Simulation summary

r2SCAN meta-GGA run on Cl on the Al sublattice at the metastable structure of the Σ5 (310)[001] symmetric tilt boundary in θ-CuAl2, solute swapped for an Al atom 0.6 Å from the plane of the boundary, one per 0.91 nm² of boundary area (remark: not checked against measurements; a lower structure may exist; the solute relaxes over 1 Å off that site) finished: segregation energy from a substitutional site in bulk CuAl2 (negative if bound) = -1.05 eV